Computed values

Al2O3(1-102) (α phase, clean surface), ordered monolayer of the phosphonic acid C8H19O3P (R-PO(OH)2 → RPO3H* + H*, R = octyl, H* on a surface anion), 4.11 molecules/nm², 1 per cell by rev-vdW-DF2 (remark: this kind of calculation missed its lab check; such changes were mostly too negative) → Φ_coated − Φ_uncoated (step in E_vac at zero band bending) -1.17 eV
bare Ni(111) surface, ordered monolayer of the phosphonic acid C12H27O3P (R-PO(OH)2 → RPO3* + H2, R = dodecyl), 4.81 molecules/nm², 1 per cell by BEEF-vdW on rev-vdW-DF2 geometries (remark: not checked against measurements; uncertain by about 0.2 μB) → spin moment of the ferromagnetic slab after coating minus that before 0.7 μB per molecule
Fe-atom interstitial in amorphous SiCN:H film material with hydrogen concentration of 39 at.%, charge state 0, ground-state site in each structural model, averaged over models by DD-PBE0 on r2SCAN geometries (remark: not checked against measurements; the glass is a bond-switching model) → incorporation energy relative to an isolated Fe atom -1.97 eV
amorphous In-Ga oxide (In:Ga = 3:1), In atom (bonded to 5 O at 2.06 to 2.16 Å) (the higher in coupling of 2 such), defect-free, quenched sample 7 by r2SCAN with semicore states (remark: such values missed their lab check, which had only other elements; a learned potential made the glass) → C_Q (e²qQ/h) of ¹¹⁵In 323 MHz
diffusion of the interstitial N along the coincidence interface of Al-terminated θ-CuAl2(001) with N-terminated WC-type TaN(0001), matched at 3:15 surface cells, rotated by 15°, TaN strained by 0.1% and -3.7% by RPBE (remark: the same calculation in r2SCAN missed its lab check; an idealized interface; some host atoms leave their sites in the lowest form) → defect formation energy at the boundary minus that of the same defect in bulk CuAl2 -0.21 eV
a-Ga-Zn-O (cation ratio Ga:Zn = 1:5), Zn atom (bonded to 4 O; 3.57 Å from the defect) at interstitial H (charge +1; as a hydroxyl; nearest metals Zn at 2.3 Å, Zn at 2.5 Å, Zn at 2.5 Å, Zn at 2.6 Å and Zn at 2.7 Å) by LAK on r2SCAN geometries (remark: such values missed their lab check; a learned potential made the glass) → zinc-67 quadrupolar coupling C_Q 15.8 MHz
α-cristobalite SiO2(101) slab bearing 4.9 NH2 per square nanometer of surface, band of the Si-N stretch of NH2 bonded to Si (mixed with the motion of the slab's own bonds; 4 modes per cell) at the reacting site after the step N-H* + HfCl4 → N-HfCl3* + HCl, A_cell = 1.6 nm² by r2SCAN+rVV10 (remark: such values missed their lab check in r2SCAN+rVV10; one of several forms of this termination; the product may have lower forms) → ω_harm (intensity-weighted mean) 884 cm^-1, vibrational wavenumber in the harmonic approximation with hydrogen exchanged for deuterium 842 cm^-1
MoSi2(110) surface step MoF6(a) → MoF5(a) + F(a) (tetragonal phase, Mo/Si-terminated) by RPBE//rev-vdW-DF2 (remark: DFT didn't follow the whole path) → forward barrier E_a,fwd, referenced to the adsorbed reactant 0.42 eV, transition-state energy relative to the gas-phase reactant -0.71 eV